Computed values

SnZn2AuLa in I4mm by HSE06 => density of states within about 0.2 eV of the Fermi level 0.351 states/eV per atom
Rb2LaBiTe2S2 in P2/m by r2SCAN+SOC => formation energy -1.3 eV per atom